Calculated properties

DFT-LDA predicts that calcium-doped Hf0.5Zr0.5O2 in the polar Pca2_1 phase, Ca on 3.12% of cation sites with compensating V_O on 1.56% of O sites ((111) epitaxial film, biaxial strain of 0%, alloy modelled by one Zr16Hf15CaO63 SQS, spatially uniform switching by oxygen transit through the metal planes, via Pbcm) (remark: the same calculation in r2SCAN+rVV10 missed its lab check; real films switch at far lower fields) has an intrinsic switching field from the maximum slope of the energy path, forward of 18.8 MV/cm and an intrinsic coercive field from max. dE/dP along the path, backward switching of 17.7 MV/cm.

DFT (PBEsol) predicts that aluminum-doped HfO2 in the polar Pca2_1 phase, Al on 6.25% of cation sites with compensating V_O on 1.56% of O sites ((111) epitaxial film, biaxial strain of -1%, alloy modelled by one Hf30Al2O63 SQS, spatially uniform switching by oxygen transit through the metal planes, via Pbcm) (remark: the same calculation in r2SCAN+rVV10 missed its lab check; real films switch at far lower fields) has an intrinsic switching field from the maximum slope of the energy path, forward of 19.1 MV/cm and an intrinsic coercive field from max. dE/dP along the path, backward switching of 16.4 MV/cm.

r2SCAN meta-GGA gives Pca2₁ ZrO2 with 6.25% Ce on the cation sites ((001) epitaxial film, biaxial strain of 0%, alloy modelled by one Zr30Ce2O64 SQS, spatially uniform switching by oxygen transit through the metal planes, via Pbcm) (remark: the same calculation in r2SCAN+rVV10 missed its lab check; real films switch at far lower fields) an intrinsic switching field from the maximum slope of the energy path, forward of 14.3 MV/cm and an intrinsic coercive field from max. dE/dP along the path, backward switching of 14.3 MV/cm.

DFT (PBEsol) predicts that polar orthorhombic Hf0.5Zr0.5O2 (space group Pca2_1) with 12.5% of the cations replaced by In and 12.5% by Nb (fully relaxed, one Hf12Zr12In4Nb4O64 SQS, uniform switching through the tetragonal P4_2/nmc structure) (remark: the same calculation in r2SCAN+rVV10 missed its lab check; real films switch at far lower fields) has an intrinsic switching field from the maximum slope of the energy path, forward of 9.2 MV/cm and an intrinsic coercive field from max. dE/dP along the path, backward switching of 12.6 MV/cm.

r2SCAN meta-GGA gives polar orthorhombic ZrO2 (space group Pca2_1) with 3.12% of the cations replaced by Al and 3.12% by Ta (zero stress, single Zr30AlTaO64 SQS, homogeneous polarization switching via Pbcm, O ions crossing the cation planes) (remark: the same calculation in r2SCAN+rVV10 missed its lab check; real films switch at far lower fields) an intrinsic switching field from the maximum slope of the energy path, forward of 13.6 MV/cm and an intrinsic coercive field from max. dE/dP along the path, backward switching of 13.7 MV/cm.

r2SCAN meta-GGA gives Pca2₁ Hf0.5Zr0.5O2 with 6.25% Y on cation sites and 3.12% F on anion sites (zero stress, single Hf15Zr15Y2O62F2 SQS, homogeneous polarization switching via Pbcm, O ions crossing the cation planes) (remark: the same calculation in r2SCAN+rVV10 missed its lab check; real films switch at far lower fields) an intrinsic switching field from the maximum slope of the energy path, forward of 15.9 MV/cm and an intrinsic coercive field from max. dE/dP along the path, backward switching of 15.9 MV/cm.

DFT (PBEsol) gives polar orthorhombic (Pca21) ZrO2 with Sc on 3.12% of the cation sites and Ta on 3.12% of the cation sites (stress-free, one quasi-random Zr30ScTaO64 cell, uniform polarization reversal with oxygen crossing the cation planes, through Pbcm) (remark: the same calculation in r2SCAN+rVV10 missed its lab check; real films switch at far lower fields) an intrinsic switching field from the maximum slope of the energy path, forward of 14.5 MV/cm and an intrinsic coercive field from max. dE/dP along the path, backward switching of 14.5 MV/cm.

DFT (PBEsol) predicts that Pca2₁ Hf0.5Zr0.5O2 with 6.25% Ce on the cation sites ((111) epitaxial film, biaxial strain of 0%, alloy modelled by one Hf15Zr15Ce2O64 SQS, spatially uniform switching where the spacer layers turn polar and the polar layers turn into spacers) (remark: the same calculation in r2SCAN+rVV10 missed its lab check; real films switch at far lower fields) has an intrinsic switching field from the maximum slope of the energy path, forward of 12.2 MV/cm and an intrinsic coercive field from max. dE/dP along the path, backward switching of 12.0 MV/cm.

DFT (PBEsol) gives polar orthorhombic Hf0.5Zr0.5O2 (space group Pca2_1) with 3.12% of the cations replaced by Lu and 3.12% by Ta (fully relaxed, one Hf15Zr15LuTaO64 SQS, uniform switching through the tetragonal P4_2/nmc structure) (remark: the same calculation in r2SCAN+rVV10 missed its lab check; real films switch at far lower fields) an intrinsic switching field from the maximum slope of the energy path, forward of 13.8 MV/cm and an intrinsic coercive field from max. dE/dP along the path, backward switching of 13.8 MV/cm.

r2SCAN meta-GGA predicts that polar orthorhombic (Pca21) HfO2 ((001)-oriented film under +3% epitaxial (biaxial) strain, coherent switching by the shift-across (SA) path through Pbcm) (remark: the same calculation in r2SCAN+rVV10 missed its lab check; real films switch at far lower fields) has an intrinsic switching field from the maximum slope of the energy path, forward of 17.8 MV/cm and an intrinsic coercive field from max. dE/dP along the path, backward switching of 17.8 MV/cm.

r2SCAN+rVV10 predicts that Pca2_1 HfO2:Sn with 6.25% Sn on the cation sublattice and 1.56% uncompensated O vacancies on the O sublattice (zero external stress, one special quasi-random Hf30Sn2O63 cell, domain-wall-free switching with interchange of the spacer and polar layers) (remark: this method missed its lab check; real films switch at far lower fields) has an intrinsic switching field from the maximum slope of the energy path, forward of 14.3 MV/cm and an intrinsic coercive field from max. dE/dP along the path, backward switching of 11.9 MV/cm.

DFT (PBEsol) predicts that calcium-doped ZrO2 in the polar Pca2_1 phase, Ca on 6.25% of cation sites with compensating V_O on 3.12% of O sites (zero external stress, one special quasi-random Zr30Ca2O62 cell, domain-wall-free switching with interchange of the spacer and polar layers) (remark: the same calculation in r2SCAN+rVV10 missed its lab check; the polar phase is strongly distorted; includes an atom's hop to another site; real films switch at far lower fields) has an intrinsic switching field from the maximum slope of the energy path, forward of 8.6 MV/cm and an intrinsic coercive field from max. dE/dP along the path, backward switching of 5.2 MV/cm.

r2SCAN meta-GGA predicts that wurtzite Ga0.75Sc0.25N with Y on 4.17% of the cation sites (stress-free, one quasi-random Ga34Sc12Y2N48 cell, uniform polarization reversal through the layered hexagonal structure) (remark: the same calculation in r2SCAN+rVV10 missed its lab check; real films switch at far lower fields) has an intrinsic switching field from the maximum slope of the energy path, forward of 24.6 MV/cm and an intrinsic coercive field from max. dE/dP along the path, backward switching of 24.4 MV/cm.

r2SCAN+rVV10 gives polar orthorhombic (Pca21) ZrO2 with Ge on 6.25% of the cation sites ((111) film at 0% biaxial strain, one quasi-random Zr30Ge2O64 cell, uniform polarization reversal with oxygen crossing the cation planes, through Pbcm) (remark: this method missed its lab check; real films switch at far lower fields) an intrinsic switching field from the maximum slope of the energy path, forward of 16.4 MV/cm and an intrinsic coercive field from max. dE/dP along the path, backward switching of 18.1 MV/cm.

DFT-LDA predicts that Sc-doped wurtzite AlN with Sc on 33.3% of cation sites ((0001) epitaxial film, biaxial strain of +3%, alloy modelled by one Al32Sc16N48 SQS, spatially uniform P reversal passing through hexagonal BN-like layers) (remark: the same calculation in r2SCAN+rVV10 missed its lab check; real films switch at far lower fields) has an intrinsic switching field from the maximum slope of the energy path, forward of 4.5 MV/cm and an intrinsic coercive field from max. dE/dP along the path, backward switching of 4.3 MV/cm.

DFT-LDA predicts that polar orthorhombic (Pca21) ZrO2 with Fe on 6.25% of the cation sites and compensating vacancies on 1.56% of the O sites (stress-free, one quasi-random Zr30Fe2O63 cell, uniform polarization reversal with the polar and spacer layers swapping roles) (remark: the same calculation in r2SCAN+rVV10 missed its lab check; real films switch at far lower fields) has an intrinsic switching field from the maximum slope of the energy path, forward of 8.3 MV/cm and an intrinsic coercive field from max. dE/dP along the path, backward switching of 6.5 MV/cm.

DFT-LDA gives Gd-doped wurtzite AlN with Gd on 33.3% of cation sites ((0001) epitaxial film, biaxial strain of +3%, alloy modelled by one Al32Gd16N48 SQS, spatially uniform P reversal passing through hexagonal BN-like layers) (remark: the same calculation in r2SCAN+rVV10 missed its lab check; real films switch at far lower fields) an intrinsic switching field from the maximum slope of the energy path, forward of 21.0 MV/cm and an intrinsic coercive field from max. dE/dP along the path, backward switching of 21.4 MV/cm.

DFT (PBEsol) predicts that polar orthorhombic (Pca21) HfO2 with Ca on 3.12% of the cation sites, compensating vacancies on 1.56% of the O sites and uncompensated vacancies on 1.56% of the O sites (stress-free, one quasi-random Hf31CaO62 cell, uniform polarization reversal through the tetragonal structure) (remark: the same calculation in r2SCAN+rVV10 missed its lab check; real films switch at far lower fields) has an intrinsic switching field from the maximum slope of the energy path, forward of 14.7 MV/cm and an intrinsic coercive field from max. dE/dP along the path, backward switching of 12.5 MV/cm.

r2SCAN meta-GGA gives polar orthorhombic (Pca21) Hf0.5Zr0.5O2 with Al on 6.25% of the cation sites and Ta on 6.25% of the cation sites (stress-free, one quasi-random Hf14Zr14Al2Ta2O64 cell, uniform polarization reversal with the polar and spacer layers swapping roles) (remark: the same calculation in r2SCAN+rVV10 missed its lab check; another path to the same state is lower; real films switch at far lower fields) an intrinsic switching field from the maximum slope of the energy path, forward of 9.3 MV/cm and an intrinsic coercive field from max. dE/dP along the path, backward switching of 10.1 MV/cm.

r2SCAN+rVV10 gives polar orthorhombic (Pca21) HfO2 with Pb on 3.12% of the cation sites and compensating vacancies on 1.56% of the O sites (stress-free, one quasi-random Hf31PbO63 cell, uniform polarization reversal with oxygen crossing the cation planes, through Pbcm) (remark: this method missed its lab check; real films switch at far lower fields) an intrinsic switching field from the maximum slope of the energy path, forward of 16.8 MV/cm and an intrinsic coercive field from max. dE/dP along the path, backward switching of 16.8 MV/cm.

r2SCAN+rVV10 gives Lu-doped wurtzite GaN with Lu on 8.33% of cation sites ((0001) epitaxial film, biaxial strain of +3%, alloy modelled by one Ga44Lu4N48 SQS, spatially uniform P reversal passing through hexagonal BN-like layers) (remark: this method missed its lab check; real films switch at far lower fields) an intrinsic switching field from the maximum slope of the energy path, forward of 30.8 MV/cm and an intrinsic coercive field from max. dE/dP along the path, backward switching of 30.8 MV/cm.

r2SCAN+rVV10 gives magnesium-doped ZrO2 in the polar Pca2_1 phase, Mg on 3.12% of cation sites with compensating V_O on 1.56% of O sites ((111) epitaxial film, biaxial strain of 0%, alloy modelled by one Zr31MgO63 SQS, spatially uniform switching where the spacer layers turn polar and the polar layers turn into spacers) (remark: this method missed its lab check; real films switch at far lower fields) an intrinsic switching field from the maximum slope of the energy path, forward of 8.9 MV/cm and an intrinsic coercive field from max. dE/dP along the path, backward switching of 7.0 MV/cm.

r2SCAN+rVV10 predicts that Gd-doped wurtzite Al0.83Sc0.17N with Gd on 8.33% of cation sites (σ = 0, Al36Sc8Gd4N48 SQS (one configuration), homogeneous P reversal, wurtzite → h-BN-like → inverted wurtzite) (remark: this method missed its lab check; real films switch at far lower fields) has an intrinsic switching field from the maximum slope of the energy path, forward of 21.2 MV/cm and an intrinsic coercive field from max. dE/dP along the path, backward switching of 21.3 MV/cm.

r2SCAN meta-GGA gives charge-compensated Gd/Ce co-doped polar orthorhombic ZrO2 (Pca2_1) with Gd on 6.25% and Ce on 3.12% of cation sites and vacancies on 1.56% of O sites (zero external stress, one special quasi-random Zr29Gd2CeO63 cell, domain-wall-free switching with interchange of the spacer and polar layers) (remark: the same calculation in r2SCAN+rVV10 missed its lab check; real films switch at far lower fields) an intrinsic switching field from the maximum slope of the energy path, forward of 6.9 MV/cm and an intrinsic coercive field from max. dE/dP along the path, backward switching of 4.4 MV/cm.